{"formula": "W", "sg": "Pm-3n", "case": "(311) surface, 3.6 Å film", "xc": "r²SCAN", "near-Fermi-level density of states (DOS, window half-width ≈ 0.2 eV) [states/eV per atom]": 1.058}
{"formula": "Zr₅Te₃S", "sg": "Cm", "xc": "GGA-PBEsol", "near-Fermi-level density of states (DOS, window half-width ≈ 0.4 eV) [states/eV per atom]": 0.637, "excess enthalpy over a mechanical mixture of I4/m Zr₅Te₄ and I4/m Zr₅S₄ [meV/atom]": 12.62}
{"formula": "MgScNi", "sg": "Cmcm", "case": "(001) face, film thickness 5.7 Å", "xc": "HSE", "remark": "doubtful: it includes the strain energy of another functional's geometry", "specific surface energy [J/m²]": 1.29}
{"formula": "Ti₂GeN", "sg": "R3̄m", "case": "neutral Ti vacancy (V(Ti)), 28-atom supercell", "xc": "GGA-PBEsol", "near-Fermi-level density of states (DOS, window half-width ≈ 0.4 eV) [states/eV per atom]": 0.577}